Computed values

crystal  space group  experimental value  method  formation energy per atom [eV/atom]
CeCu4Al  No. 65  -  PBEsol  -0.2
Hf2MoC3  P-3m1  -  r²SCAN  -0.7
Nb10Si6N  No. 162  -  r²SCAN  -0.8
CsPrHgSe3  No. 63  -  r2SCAN+rVV10  -1.5
vanadium(III) oxide  No. 73  V2O3 (rhombohedral, R-3c): formation enthalpy = -1219.6 kJ/mol (298 K)  r2SCAN+U  -2.5
ZnMnGeO4  Pnma  -  r2SCANh  -1.9
PdAuIn2  No. 225  -  r2SCAN+rVV10  -0.3
Ti3NbTl2C2  P3m1  -  r2SCAN+rVV10  -0.6
Zn16PoO15  Cm  -  B3LYP  -1.5
ScIr2Al  Fm-3m  -  r²SCAN  -1.1
magnesium silver antimonide  No. 120  -  r2SCAN+rVV10  -0.3
SrZr63  No. 229  -  r²SCAN  0.1
Zr2V2C3  No. 12  -  PBEsol  -0.8
scandium(III) selenide  No. 70  -  r2SCAN+rVV10  -2.0
Y6GaS4  No. 63  -  r2SCAN+rVV10  -1.9
Na2CeMnO4  I-4m2  -  r2SCAN+U  -2.5